Relaxed structures from a DFT study of Cl substituting for Si at the coincidence interface of tetragonal MoSi2(110) with TiN(001)

They can include metastable forms and reference structures, such as a clean host or a free molecule. Learned potentials proposed many of the starting structures, and made any amorphous part.

A periodic cell (ClMo36N48Si71Ti48), relaxed in r2SCAN with the first 42 atoms held:
204
Lattice="9.0347 0 0 -2.2909 11.755 0 0 0 22.8702" pbc="T T T"
N 0.234 2.967 19.016
N 0.354 5.9 19.038
N 3.402 5.889 19.049
N 6.381 5.885 19.012
N 0.542 8.801 19.038
N 3.549 8.817 19.012
N 6.528 8.812 19.049
N 0.661 11.735 19.016
Ti 1.741 4.432 19.087
Ti 7.868 4.49 19.138
Ti 1.939 7.335 19.089
Ti -1.043 7.367 19.089
Ti 2.062 10.212 19.138
Ti -0.845 10.27 19.087
N 3.169 2.986 19.243
N 6.285 2.974 19.232
Ti 4.832 4.366 19.161
Ti 5.098 10.336 19.161
N -2.274 11.716 19.243
N 3.646 11.728 19.232
Ti 4.453 1.367 19.298
Ti 7.768 1.58 19.298
Ti 4.965 7.351 19.362
Ti 1.593 1.473 19.489
Mo 2.753 3.388 21.63
Mo -1.858 11.313 21.63
Si 2.808 0.728 21.701
Si 0.378 2.219 21.701
Mo 7.155 3.436 21.716
Si 0.463 4.779 21.66
Si 2.681 6.054 21.713
Si 7.207 6.079 21.724
Si 2.723 8.623 21.724
Si 7.25 8.648 21.713
Si 0.433 9.923 21.66
Mo 2.775 11.266 21.716
Si 7.232 0.849 21.844
Si 4.989 2.098 21.844
Si 4.942 4.861 21.774
Si 4.988 9.841 21.774
Mo 0.448 7.351 21.876
Mo 4.965 7.351 21.97
Si 6.123 0.14 1.119
Si 1.6 0.159 1.061
Mo 3.858 1.455 1.091
Mo 8.401 1.484 1.089
Si 1.624 2.782 1.059
Si 6.135 2.801 1.117
Si -0.672 4.094 1.071
Si 3.835 4.071 1.071
Mo 1.597 5.36 1.121
Si -0.656 6.697 1.119
Si 1.59 7.999 1.116
Mo -0.661 9.337 1.124
Si 1.606 10.601 1.071
Si 6.134 10.624 1.07
Mo 6.122 5.362 1.152
Si 3.84 6.699 1.166
Si 6.132 7.999 1.161
Mo 3.849 9.337 1.154
Si 2.767 0.816 3.365
Si 7.293 0.825 3.365
Si 0.494 2.121 3.362
Si 5.002 2.111 3.365
Mo 2.755 3.421 3.356
Mo 7.277 3.416 3.361
Si 0.502 4.738 3.362
Si 5.017 4.741 3.37
Si 2.731 6.031 3.375
Si 7.255 6.037 3.381
Mo 0.488 7.346 3.385
Mo 5.003 7.35 3.394
Si 2.753 8.657 3.384
Si 7.278 8.664 3.386
Si 0.469 9.954 3.365
Si 4.992 9.952 3.368
Mo -1.783 11.273 3.357
Mo 2.727 11.274 3.367
Si 6.157 0.148 5.609
Si 1.641 0.156 5.617
Mo 3.894 1.463 5.616
Mo 8.438 1.454 5.612
Si 1.653 2.772 5.618
Si 6.167 2.776 5.624
Si -0.634 4.075 5.596
Si 3.885 4.071 5.611
Mo 1.639 5.381 5.636
Mo 6.155 5.391 5.62
Si 3.908 6.698 5.648
Si 1.622 7.993 5.641
Mo -0.63 9.307 5.644
Mo 3.885 9.309 5.634
Si 1.63 10.611 5.623
Si 6.159 10.617 5.623
Si -0.615 6.702 5.65
Si 6.142 7.987 5.651
Si 7.325 0.829 7.85
Mo 7.256 3.377 7.782
Si 0.545 4.748 7.836
Si 2.81 0.81 7.907
Si 0.504 2.139 7.897
Si 5.02 2.092 7.858
Mo 2.786 3.401 7.886
Si 5.055 4.739 7.862
Si 2.775 6.037 7.941
Si 7.326 5.998 7.929
Mo 5.047 7.343 7.893
Mo 0.526 7.36 7.903
Si 2.792 8.646 7.917
Si 5.035 9.934 7.871
Si 0.501 9.955 7.916
Mo -1.74 11.282 7.897
Mo 2.754 11.273 7.873
Si 7.317 8.655 7.952
Si 6.248 0.109 10.007
Si 6.13 2.794 9.983
Mo 6.216 5.337 10.022
Mo 3.934 9.313 10.05
Mo 8.409 1.501 10.085
Si 1.832 2.671 10.135
Si 3.946 4.093 10.086
Mo 1.695 5.321 10.114
Si 1.724 10.561 10.133
Si 6.158 10.643 10.071
Si 1.61 0.236 10.151
Mo 4.013 1.413 10.242
Si 3.946 6.676 10.19
Si -0.535 6.847 10.235
Si 6.191 7.902 10.184
Si 1.685 7.986 10.217
Mo -0.592 9.401 10.188
Cl -0.423 4.003 10.479
Ti 0.605 11.69 12.49
N 4.514 1.445 12.612
N 7.626 1.508 12.618
Ti 3.086 2.946 12.607
Ti 6.476 8.857 12.608
Ti 3.568 11.648 12.609
Ti 0.016 0.026 12.653
Ti 6.201 2.993 12.739
Ti 6.376 5.955 12.734
Ti 3.454 8.72 12.738
N -0.922 10.202 12.694
N 1.56 1.466 12.842
Ti 0.165 2.971 12.763
N 4.727 4.375 12.835
N 1.709 4.461 12.756
Ti 3.333 5.839 12.791
N 1.924 7.334 12.827
Ti 0.498 8.774 12.821
N 2.056 10.246 12.815
N 5.105 10.318 12.819
N 7.729 4.42 12.931
Ti 0.32 5.9 12.862
N -1.137 7.337 12.872
N 4.927 7.338 12.891
N 5.986 0.012 14.843
N 9.003 0.004 14.833
Ti 1.587 1.449 14.833
Ti 7.573 1.447 14.832
Ti 4.57 1.47 14.831
N 0.154 2.925 14.846
N 6.52 8.835 14.849
Ti 5.102 10.297 14.847
N 0.679 11.749 14.828
N 3.16 2.927 14.852
N 6.17 2.916 14.863
Ti 1.765 4.391 14.908
Ti 4.768 4.387 14.888
Ti 7.729 4.393 14.916
N 0.329 5.877 14.878
N 3.345 5.866 14.867
N 6.335 5.868 14.875
Ti -1.117 7.354 14.918
Ti 1.933 7.356 14.915
Ti 4.943 7.354 14.868
N 0.501 8.818 14.857
N 3.518 8.828 14.851
Ti -0.928 10.281 14.883
Ti 2.123 10.328 14.863
Ti 3.003 0.045 17.013
Ti 9.011 0.017 17.01
N 1.582 1.468 17.017
Ti 0.17 2.908 16.996
Ti 3.17 2.915 17.041
Ti 6.192 2.906 17.033
N 1.775 4.404 17.02
N 7.788 4.4 17.048
Ti 0.354 5.875 16.968
Ti 3.396 5.892 17.009
Ti 6.356 5.896 17.023
N 1.944 7.346 17.022
N -1.078 7.36 17.021
N 4.953 7.353 17.026
Ti 0.518 8.826 16.962
Ti 3.553 8.819 17.008
Ti 6.496 8.809 17.029
N -0.907 10.295 17.003
N 2.109 10.298 17.021
N 5.124 10.31 17.041
Ti 5.993 0.017 17.053
N 4.587 1.472 17.054
N 7.602 1.463 17.066
N 4.777 4.387 17.057

A periodic cell (ClMo36N48Si71Ti48), relaxed in r2SCAN with the first 42 atoms held:
204
Lattice="9.0347 0 0 -2.2909 11.755 0 0 0 22.8702" pbc="T T T"
N 0.234 2.967 19.016
N 0.354 5.9 19.038
N 3.402 5.889 19.049
N 6.381 5.885 19.012
N 0.542 8.801 19.038
N 3.549 8.817 19.012
N 6.528 8.812 19.049
N 0.661 11.735 19.016
Ti 1.741 4.432 19.087
Ti 7.868 4.49 19.138
Ti 1.939 7.335 19.089
Ti -1.043 7.367 19.089
Ti 2.062 10.212 19.138
Ti -0.845 10.27 19.087
N 3.169 2.986 19.243
N 6.285 2.974 19.232
Ti 4.832 4.366 19.161
Ti 5.098 10.336 19.161
N -2.274 11.716 19.243
N 3.646 11.728 19.232
Ti 4.453 1.367 19.298
Ti 7.768 1.58 19.298
Ti 4.965 7.351 19.362
Ti 1.593 1.473 19.489
Mo 2.753 3.388 21.63
Mo -1.858 11.313 21.63
Si 2.808 0.728 21.701
Si 0.378 2.219 21.701
Mo 7.155 3.436 21.716
Si 0.463 4.779 21.66
Si 2.681 6.054 21.713
Si 7.207 6.079 21.724
Si 2.723 8.623 21.724
Si 7.25 8.648 21.713
Si 0.433 9.923 21.66
Mo 2.775 11.266 21.716
Si 7.232 0.849 21.844
Si 4.989 2.098 21.844
Si 4.942 4.861 21.774
Si 4.988 9.841 21.774
Mo 0.448 7.351 21.876
Mo 4.965 7.351 21.97
Si 1.573 0.183 1.063
Si 6.097 0.165 1.123
Mo 3.83 1.481 1.095
Mo 8.373 1.508 1.094
Si 1.594 2.803 1.052
Si 6.108 2.823 1.121
Si -0.701 4.116 1.074
Si 3.807 4.092 1.069
Mo 1.568 5.382 1.125
Si -0.683 6.72 1.117
Si 1.563 8.025 1.115
Mo -0.688 9.36 1.126
Si 1.58 10.627 1.073
Si 6.108 10.65 1.07
Mo 6.095 5.385 1.155
Si 3.81 6.723 1.162
Si 6.105 8.024 1.161
Mo 3.821 9.362 1.156
Si 4.97 4.785 3.349
Si 2.716 0.862 3.37
Si 7.246 0.873 3.375
Si 0.441 2.164 3.374
Si 4.956 2.153 3.38
Mo 2.699 3.459 3.357
Mo 7.229 3.458 3.373
Si 0.448 4.779 3.359
Si 2.676 6.075 3.375
Si 7.202 6.08 3.394
Mo 0.439 7.391 3.384
Mo 4.948 7.398 3.391
Si 2.701 8.706 3.378
Si 7.225 8.711 3.381
Si 0.415 10.002 3.368
Si 4.939 10 3.37
Mo -1.834 11.321 3.364
Mo 2.677 11.322 3.378
Si 3.792 4.117 5.523
Si 1.567 0.227 5.63
Si 6.088 0.225 5.619
Mo 3.828 1.532 5.641
Mo 8.36 1.524 5.631
Si -0.693 4.138 5.614
Mo 6.108 5.457 5.585
Si -0.693 6.769 5.623
Si 3.82 6.77 5.625
Si 1.532 8.063 5.635
Si 6.066 8.055 5.643
Mo -0.717 9.389 5.645
Mo 3.809 9.371 5.64
Si 1.551 10.678 5.625
Si 6.08 10.688 5.625
Si 1.584 2.838 5.663
Si 6.092 2.863 5.654
Mo 1.572 5.445 5.652
Si 2.707 0.906 7.934
Si 7.251 0.903 7.889
Si 4.955 2.107 7.91
Si 0.419 2.216 7.941
Mo 7.273 3.456 7.874
Si 0.424 4.802 7.904
Si 7.256 6.119 7.867
Si 2.534 6.203 7.934
Mo 4.909 7.376 7.89
Mo 0.382 7.462 7.881
Si 2.668 8.738 7.896
Si 0.384 10.038 7.917
Si 4.929 10.028 7.865
Mo -1.841 11.361 7.923
Mo 2.657 11.351 7.87
Mo 2.69 3.485 7.95
Cl 4.767 4.905 7.979
Si 7.192 8.749 7.96
Mo 6.031 5.464 9.936
Si 6.102 0.176 10.024
Si 6.025 2.927 10.032
Mo 3.801 9.398 9.995
Mo 1.476 5.471 10.065
Si 1.6 10.632 10.101
Si 6.03 10.695 10.092
Si 1.513 0.329 10.175
Mo 3.889 1.492 10.221
Si 1.582 2.83 10.194
Si -0.781 4.233 10.157
Si -0.729 6.782 10.211
Si 3.711 6.893 10.224
Si 6.065 8.022 10.214
Si 1.48 8.07 10.202
Mo -0.738 9.466 10.223
Mo 8.261 1.568 10.251
Si 3.717 4.123 10.366
Ti 0.615 11.671 12.434
Ti 0.269 2.986 12.509
Ti 3.408 5.765 12.525
N 4.535 1.393 12.625
N 7.7 1.491 12.607
Ti 3.569 11.596 12.639
Ti -2.224 11.749 12.582
Ti 3.148 2.885 12.744
Ti 6.343 2.997 12.673
Ti 6.423 5.923 12.684
Ti 3.508 8.656 12.703
Ti 6.545 8.826 12.739
N -0.885 10.164 12.673
N 7.841 4.4 12.824
Ti 0.4 5.861 12.813
N -1.072 7.292 12.83
N 1.985 7.294 12.834
Ti 0.556 8.767 12.831
N 2.08 10.216 12.805
N 5.153 10.287 12.814
N 1.595 1.441 12.858
N 4.819 4.333 12.885
N 1.8 4.406 12.898
N 4.969 7.3 12.878
Ti 1.587 1.44 14.832
Ti 4.606 1.432 14.83
Ti 7.626 1.436 14.812
N 6.21 2.895 14.847
N 3.552 8.801 14.841
N 6.556 8.807 14.844
Ti 5.118 10.28 14.847
N 0.706 11.732 14.841
N 3.728 11.747 14.835
N 6.741 11.735 14.827
N 0.189 2.909 14.852
N 3.202 2.904 14.878
Ti 1.792 4.385 14.908
Ti 4.807 4.381 14.871
Ti 7.8 4.367 14.879
N 3.385 5.839 14.877
N 6.387 5.841 14.853
N 0.37 5.857 14.867
Ti -1.076 7.309 14.898
Ti 1.986 7.312 14.907
Ti 4.975 7.32 14.857
N 0.536 8.79 14.856
Ti -0.889 10.283 14.891
Ti 2.149 10.29 14.854
Ti 3.013 0.028 17.015
Ti 6.013 0.011 17.025
Ti 9.03 0.01 17.017
N 1.592 1.457 17.019
N 7.62 1.452 17.048
Ti 0.169 2.881 17.023
Ti 3.192 2.908 17.022
Ti 6.215 2.904 17.04
N 1.793 4.392 17.035
N 7.807 4.387 17.032
Ti 0.367 5.862 16.968
Ti 3.427 5.887 17.039
Ti 6.367 5.875 17.011
N -1.059 7.346 17.012
N 1.964 7.333 17.015
N 4.966 7.338 17.019
Ti 0.536 8.817 16.954
Ti 3.565 8.797 17.006
Ti 6.519 8.798 17.005
N -0.89 10.282 17
N 2.125 10.286 17.02
N 5.14 10.298 17.04
N 4.605 1.461 17.058
N 4.798 4.379 17.057

A periodic cell (ClMo36N48Si71Ti48), relaxed in r2SCAN with the first 42 atoms held:
204
Lattice="9.0347 0 0 -2.2909 11.755 0 0 0 22.8702" pbc="T T T"
N 0.234 2.967 19.016
N 0.354 5.9 19.038
N 3.402 5.889 19.049
N 6.381 5.885 19.012
N 0.542 8.801 19.038
N 3.549 8.817 19.012
N 6.528 8.812 19.049
N 0.661 11.735 19.016
Ti 1.741 4.432 19.087
Ti 7.868 4.49 19.138
Ti 1.939 7.335 19.089
Ti -1.043 7.367 19.089
Ti 2.062 10.212 19.138
Ti -0.845 10.27 19.087
N 3.169 2.986 19.243
N 6.285 2.974 19.232
Ti 4.832 4.366 19.161
Ti 5.098 10.336 19.161
N -2.274 11.716 19.243
N 3.646 11.728 19.232
Ti 4.453 1.367 19.298
Ti 7.768 1.58 19.298
Ti 4.965 7.351 19.362
Ti 1.593 1.473 19.489
Mo 2.753 3.388 21.63
Mo -1.858 11.313 21.63
Si 2.808 0.728 21.701
Si 0.378 2.219 21.701
Mo 7.155 3.436 21.716
Si 0.463 4.779 21.66
Si 2.681 6.054 21.713
Si 7.207 6.079 21.724
Si 2.723 8.623 21.724
Si 7.25 8.648 21.713
Si 0.433 9.923 21.66
Mo 2.775 11.266 21.716
Si 7.232 0.849 21.844
Si 4.989 2.098 21.844
Si 4.942 4.861 21.774
Si 4.988 9.841 21.774
Mo 0.448 7.351 21.876
Mo 4.965 7.351 21.97
Si 6.1 0.148 1.12
Si 1.576 0.168 1.06
Mo 3.833 1.465 1.09
Mo 8.376 1.492 1.091
Si 1.599 2.789 1.06
Si 6.11 2.808 1.119
Si -0.699 4.101 1.071
Si 3.809 4.078 1.07
Mo 1.569 5.366 1.123
Si -0.682 6.704 1.116
Si 1.564 8.007 1.117
Mo -0.687 9.345 1.122
Si 1.582 10.61 1.07
Si 6.109 10.633 1.069
Mo 6.095 5.367 1.154
Si 3.811 6.705 1.16
Si 6.105 8.006 1.163
Mo 3.822 9.344 1.153
Si 2.721 0.832 3.365
Si 7.247 0.84 3.367
Si 0.445 2.134 3.365
Si 4.954 2.125 3.367
Mo 2.705 3.432 3.361
Mo 7.23 3.428 3.367
Si 0.449 4.749 3.362
Si 4.965 4.753 3.369
Si 2.678 6.042 3.379
Si 7.203 6.049 3.382
Mo 0.435 7.362 3.384
Mo 4.952 7.36 3.389
Si 2.704 8.671 3.379
Si 7.228 8.679 3.378
Si 0.423 9.971 3.357
Si 4.943 9.968 3.368
Mo -1.829 11.289 3.36
Mo 2.679 11.291 3.366
Si 1.576 0.18 5.615
Si 6.091 0.172 5.616
Mo 3.832 1.488 5.626
Mo 8.36 1.486 5.628
Si 1.581 2.796 5.622
Si 6.099 2.802 5.617
Si -0.705 4.098 5.619
Si 3.81 4.086 5.62
Mo 1.555 5.393 5.633
Mo 6.09 5.39 5.624
Si -0.69 6.712 5.644
Si 3.824 6.713 5.646
Si 1.544 8.01 5.634
Si 6.061 8.007 5.622
Mo -0.705 9.331 5.641
Mo 3.809 9.342 5.621
Si 1.564 10.634 5.618
Si 6.084 10.644 5.623
Mo 4.88 7.333 7.794
Si 2.73 0.832 7.908
Si 7.245 0.862 7.874
Si 4.941 2.127 7.882
Si 0.427 2.154 7.911
Mo 2.69 3.41 7.906
Mo 7.216 3.438 7.873
Si 0.438 4.762 7.901
Si 4.938 4.776 7.867
Si 2.653 6.036 7.902
Si 7.166 6.105 7.931
Mo 0.42 7.366 7.903
Si 2.685 8.669 7.891
Si 7.225 8.686 7.87
Si 4.962 9.932 7.868
Si 0.415 9.977 7.914
Mo -1.825 11.325 7.895
Mo 2.673 11.31 7.864
Si 6.112 0.136 10.014
Si 6.053 2.908 10.025
Mo 6.047 5.446 10.035
Mo 3.837 9.344 9.995
Si 3.833 4.093 10.099
Si -0.77 4.168 10.104
Si 3.717 6.755 10.069
Mo -0.688 9.403 10.148
Si 1.612 10.568 10.102
Si 6.051 10.805 10.054
Si 1.558 0.244 10.169
Mo 3.913 1.452 10.214
Mo 8.282 1.572 10.207
Si 1.621 2.728 10.159
Mo 1.559 5.322 10.156
Si -0.586 6.663 10.219
Si 1.541 8.01 10.206
Cl 6.115 8.205 10.592
Ti 0.282 3.009 12.483
Ti 0.634 11.702 12.522
N 4.539 1.425 12.6
N 7.696 1.507 12.598
Ti 3.139 2.937 12.601
Ti 3.462 5.841 12.552
Ti 3.596 11.632 12.646
Ti -2.238 11.752 12.609
Ti 6.371 3.043 12.662
N 1.802 4.499 12.715
N -0.884 10.2 12.733
N 1.598 1.476 12.832
N 4.816 4.38 12.822
N 7.863 4.443 12.812
Ti 0.383 5.907 12.843
Ti 3.523 8.717 12.822
Ti 0.548 8.795 12.843
N 2.097 10.252 12.8
N 5.155 10.294 12.828
Ti 6.448 5.949 12.855
N 2.007 7.348 12.862
N 4.975 7.331 12.908
N -1.053 7.354 12.879
Ti 6.573 8.823 12.894
N 0.005 0.011 14.835
N 3.005 0.012 14.822
N 6.017 0.018 14.837
Ti 1.591 1.482 14.803
Ti 4.612 1.479 14.794
Ti 7.622 1.456 14.809
N 0.202 2.938 14.832
N 3.198 2.931 14.827
N 6.214 2.921 14.838
Ti 1.829 4.422 14.889
Ti 4.795 4.38 14.854
Ti 7.802 4.364 14.879
N 0.377 5.872 14.872
N 3.389 5.856 14.859
N 6.395 5.861 14.88
Ti 1.985 7.336 14.917
Ti 4.935 7.31 14.909
Ti -1.036 7.354 14.941
N 0.547 8.823 14.872
N 3.555 8.832 14.874
N 6.555 8.832 14.905
Ti -0.873 10.321 14.913
Ti 2.151 10.313 14.87
Ti 5.133 10.323 14.88
Ti 0.001 0.026 17.017
Ti 3.014 0.046 17.013
Ti 6.012 0.033 17.03
N 1.599 1.475 17.008
N 4.606 1.475 17.047
N 7.623 1.468 17.049
Ti 0.176 2.895 17.014
Ti 3.199 2.921 17.022
Ti 6.216 2.913 17.03
N 1.794 4.4 17.006
N 4.794 4.384 17.047
N 7.814 4.395 17.03
Ti 0.373 5.871 16.964
Ti 3.421 5.886 17.037
Ti 6.366 5.881 16.998
N 1.963 7.34 17.022
N 4.967 7.348 17.049
N -1.054 7.355 17.035
Ti 0.538 8.833 16.97
Ti 3.567 8.804 16.999
Ti 6.518 8.808 17.004
N -0.885 10.3 17.017
N 2.126 10.304 17.028
N 5.139 10.313 17.055

A slab (ClMo36N48Si71Ti48), relaxed in r2SCAN with the first 42 atoms held:
204
Lattice="9.0347 0 0 -2.2909 11.755 0 0 0 33.37" pbc="T T F"
N 0.235 2.967 12.846
N 6.382 5.885 12.843
N 3.549 8.816 12.843
N 0.661 11.734 12.846
Ti 1.741 4.432 12.917
N 0.354 5.9 12.868
N 3.402 5.889 12.88
Ti 1.939 7.334 12.92
Ti -1.043 7.367 12.92
N 0.542 8.801 12.868
N 6.528 8.812 12.88
Ti -0.845 10.269 12.917
Ti 4.832 4.366 12.992
Ti 7.868 4.489 12.969
Ti 2.062 10.212 12.969
Ti 5.098 10.335 12.992
Ti 4.453 1.366 13.128
Ti 7.769 1.58 13.128
N 3.169 2.985 13.073
N 6.285 2.974 13.062
N -2.274 11.716 13.073
N 3.646 11.727 13.062
Ti 4.965 7.35 13.192
Ti 1.593 1.473 13.319
Si 2.808 0.728 15.532
Si 0.379 2.218 15.532
Mo 2.753 3.388 15.46
Mo 7.155 3.435 15.546
Si 0.463 4.778 15.491
Si 2.681 6.053 15.543
Si 7.25 8.648 15.543
Si 0.433 9.923 15.491
Mo -1.858 11.313 15.46
Mo 2.775 11.266 15.546
Si 4.943 4.86 15.604
Si 7.207 6.079 15.554
Si 2.724 8.622 15.554
Si 4.988 9.841 15.604
Si 7.232 0.849 15.675
Si 4.99 2.097 15.675
Mo 0.448 7.35 15.706
Mo 4.965 7.35 15.801
N 1.593 1.473 6.526
N 1.776 4.408 6.538
N 4.787 4.405 6.546
N 7.796 4.406 6.53
N -1.058 7.349 6.527
N 1.954 7.352 6.527
N 4.965 7.35 6.494
N -0.88 10.293 6.538
N 2.135 10.295 6.53
N 5.143 10.296 6.546
N 4.609 1.474 6.563
N 7.612 1.472 6.563
Ti 3.01 0.012 6.715
Ti 6.024 0.009 6.737
Ti 9.03 0.007 6.733
Ti 0.177 2.934 6.715
Ti 3.191 2.939 6.733
Ti 6.198 2.937 6.737
Ti 0.357 5.873 6.689
Ti 3.376 5.879 6.695
Ti 6.377 5.875 6.691
Ti 0.539 8.828 6.689
Ti 3.553 8.826 6.691
Ti 6.555 8.822 6.695
N -0.002 0.009 8.731
N 3.007 0.005 8.704
N 6.019 0.007 8.74
Ti 1.593 1.473 8.709
N 0.179 2.941 8.704
N 3.188 2.937 8.731
N 6.202 2.939 8.74
Ti 1.784 4.413 8.734
Ti 4.787 4.408 8.745
Ti 7.793 4.405 8.713
N 0.357 5.878 8.665
N 3.376 5.879 8.685
N 6.379 5.879 8.68
Ti 1.952 7.344 8.714
Ti -1.057 7.357 8.714
Ti 4.965 7.351 8.668
N 0.538 8.823 8.665
N 3.552 8.822 8.68
N 6.554 8.822 8.685
Ti -0.888 10.288 8.734
Ti 2.138 10.296 8.713
Ti 5.143 10.293 8.745
Ti 4.612 1.475 8.763
Ti 7.61 1.471 8.762
Ti 0.01 0.03 10.845
Ti 3.003 0.033 10.815
Ti 0.184 2.913 10.815
Ti 3.177 2.916 10.844
Ti 0.354 5.874 10.782
Ti 3.424 5.909 10.82
Ti 6.372 5.891 10.813
N 1.954 7.344 10.836
N -1.058 7.357 10.836
N 4.965 7.35 10.835
Ti 0.542 8.827 10.782
Ti 3.558 8.81 10.813
Ti 6.507 8.792 10.821
Ti 5.998 0.01 10.877
N 1.593 1.473 10.877
N 4.605 1.479 10.937
N 7.617 1.467 10.937
Ti 6.224 2.936 10.877
N 1.788 4.414 10.852
N 4.79 4.394 10.89
N 7.801 4.409 10.863
N -0.892 10.287 10.852
N 2.129 10.291 10.863
N 5.14 10.307 10.889
Si 6.107 0.145 17.832
Si 1.583 0.165 17.773
Mo 3.84 1.459 17.797
Mo 8.381 1.487 17.797
Si 1.604 2.781 17.774
Si 6.114 2.8 17.832
Si -0.692 4.095 17.78
Si 3.816 4.072 17.781
Mo 1.577 5.36 17.826
Si -0.676 6.697 17.824
Si 1.571 8.002 17.824
Mo -0.681 9.34 17.826
Si 1.587 10.606 17.782
Si 6.114 10.628 17.781
Mo 6.101 5.362 17.858
Si 3.818 6.699 17.87
Si 6.113 8.002 17.87
Mo 3.829 9.338 17.858
Si 2.732 0.822 20.092
Si 7.254 0.829 20.093
Si 0.454 2.124 20.091
Si 4.968 2.117 20.09
Mo 2.716 3.42 20.071
Mo 7.237 3.421 20.076
Si 0.458 4.736 20.079
Si 4.975 4.739 20.087
Si 2.693 6.032 20.088
Si 7.215 6.036 20.096
Mo 0.447 7.349 20.085
Mo 4.965 7.351 20.097
Si 2.712 8.663 20.092
Si 7.238 8.669 20.093
Si 0.435 9.963 20.079
Si 4.955 9.962 20.083
Mo -1.82 11.28 20.07
Mo 2.692 11.28 20.08
Mo 8.371 1.467 22.342
Si 1.597 2.78 22.348
Mo 1.581 5.392 22.326
Mo 6.095 5.388 22.339
Si -0.678 6.7 22.346
Si 3.847 6.697 22.347
Si 1.567 8.003 22.345
Si 6.086 8 22.349
Mo -0.685 9.312 22.334
Mo 3.832 9.313 22.333
Si 1.578 10.624 22.35
Si 6.094 10.626 22.345
Si 1.591 0.164 22.351
Si 6.111 0.167 22.365
Mo 3.857 1.475 22.351
Si 6.113 2.78 22.355
Si -0.691 4.072 22.363
Si 3.84 4.078 22.357
Si 2.753 0.834 24.634
Si 0.452 2.103 24.648
Mo 2.707 3.442 24.582
Mo 7.265 3.446 24.564
Si 0.481 4.757 24.564
Si 2.698 6.037 24.61
Si 7.2 6.04 24.635
Mo 4.962 7.348 24.572
Mo 0.44 7.362 24.579
Si 2.715 8.662 24.613
Si 7.234 8.668 24.619
Si 0.427 9.963 24.632
Si 4.947 9.954 24.62
Mo 2.7 11.249 24.591
Mo -1.818 11.259 24.578
Si 7.244 0.848 24.689
Si 4.99 2.132 24.7
Si 4.997 4.714 24.675
Si -0.648 4.119 26.717
Mo 1.557 5.41 26.748
Si 1.568 0.212 26.815
Mo 3.84 1.471 26.798
Mo 8.377 1.464 26.842
Mo 6.078 5.402 26.815
Si 3.829 6.686 26.818
Si 6.079 7.942 26.824
Si 1.549 7.992 26.839
Mo -0.702 9.336 26.779
Mo 3.845 9.266 26.762
Si 6.079 10.62 26.832
Si 6.072 0.121 26.915
Si 1.619 2.828 26.852
Si 3.8 4.076 26.897
Si -0.662 6.74 26.854
Si 1.613 10.613 26.864
Cl 7.455 3.241 28.63
